Computed values

With DFT (r2SCAN), we obtain for monoclinic Y2Cr4Si3C3 [No. 15] a heat of formation of -0.35 eV atom⁻¹.